Simulation summary

Sn₂TeSe₆ [C2/m, #12]; vdW-DF-cx (remark: doubtful: it includes the strain energy of another functional's geometry); heat of formation: -0.24 eV per atom
RbAuO2 [C2/m]; r2SCAN; heat of formation: -0.88 eV per atom
TaOs2In [Fm-3m]; LDA; heat of formation: -0.04 eV per atom
ordered Cd₀.₂₅Zn₀.₇₅Se [P4̄3m, #215]; r2SCAN-L; heat of formation: -0.76 eV per atom
ScTiSnN (scandium titanium tin nitride) [P3̄m1, #164]; r2SCAN-L; heat of formation: -1.22 eV per atom
ordered Na₀.₂₅K₀.₇₅Br [Cmmm, #65]; LDA; heat of formation: -2.02 eV per atom
Cu₂ZnGeS₂Se₂ [Fmm2, #42]; r2SCAN; heat of formation: -0.50 eV per atom
Mg-Sc-Pt-Rh compound MgScPtRh [F4̄3m, #216]; r2SCAN-L; heat of formation: -0.96 eV per atom